Computed values

r²SCAN run on zinc-blende InSb (space group F-43m), (110) surface, 11.6 Å film finished: nearest-neighbor distance averaged over all atoms = 2.825 Å, distance between the top and bottom atomic planes of the slab = 9.817 Å, shortest interatomic distance d_min = 2.806 Å
r²SCAN+rVV10 run on rhombohedral GeSb₂Te₄ (space group R3m), isolated sheet, layer number N = 1 (remark: doubtful) finished: CBM depth below vacuum = 4.11 eV